First-principles data

BaZnMo2O8 (P-3m1) was studied in r2SCAN, where its hole effective mass mh* in the (001) plane equals 2.1 m₀ and its hole mass parallel to the c-axis equals 11 m₀.